First-principles data

CTe$_{2}$ (space group Pa-3, cubic) by rVV10 → volume 35 Å³/atom
SrLaPt$_{2}$Ga$_{2}$ (space group P-3m1, trigonal) by LDA (VWN) → theoretical band gap 0.0 eV